First-principles data

Formula & Space group & Case & Functional & a [Å] & Cell parameter along the b axis [Å] & Unit cell dimension c [Å] & ⟨d$_{NN}$⟩ (dopant site, 3-fold coordination) [Å] & Volume change per atom [%] \\
\hline
LaLuSc$_{2}$O$_{6}$ & Imm2 & Cl$_{O}$ defect (site 3 of 3), 1/18 substitution & r²SCAN & 5.733 & 8.293 & 5.609 & 2.519 & 4.348 \\